Calculated properties

1. baddeleyite-type hafnium dioxide, F substituting for O, on the O site with 3 Hf neighbours at a mean 2.08 Å, net spin 1 μB at charge 0 and 0 μB at charge -1: HISS (remark: a lower electronic state was found; such values missed their lab check) structural relaxation energy of the q = 0 state from the atomic positions of the q = -1 state 0.91 eV, Huang–Rhys factor for lattice relaxation after the charge-state change -1 → 0, evaluated in charge state 0 26, ħΩ (charge 0, 0/-1 configuration coordinate) 28 meV, structural relaxation energy of the q = -1 state from the atomic positions of the q = 0 state 0.66 eV, Huang–Rhys factor for lattice relaxation after the charge-state change 0 → -1, evaluated in charge state -1 17, ħΩ (charge -1, 0/-1 configuration coordinate) 27 meV
2. gallium(III) nitride (GaN), Pt substituting for Ga, net spin 1 μB at charge +2 and 2 μB at charge +1: r²SCAN (remark: such values missed their lab check) structural relaxation energy of the q = +2 state from the atomic positions of the q = +1 state 0.39 eV, Huang–Rhys factor for lattice relaxation after the charge-state change +1 → +2, evaluated in charge state +2 12, ħΩ (charge +2, +2/+1 configuration coordinate) 23 meV, structural relaxation energy of the q = +1 state from the atomic positions of the q = +2 state 0.45 eV, Huang–Rhys factor for lattice relaxation after the charge-state change +2 → +1, evaluated in charge state +1 13, ħΩ (charge +1, +2/+1 configuration coordinate) 26 meV